Computed values

crystal & space group & case & method & ionization energy [eV] \\
\hline
RbLuO2 & P63/mmc & (11-20) surface, 5.1 Å film & r²SCAN+D3(BJ) & 3.0 \\
Au2PRbSe4(010) & I222 & 8.0 Å thin film & GAM & 5.3 \\
Hf2O6Ti(001) & P42/mnm & 18.7 Å thin film & HISS & 6.2 \\
CdCs2GeTe4(100) & I-42m & 13.5 Å thin film & r²SCAN+D3(BJ) & 5.3 \\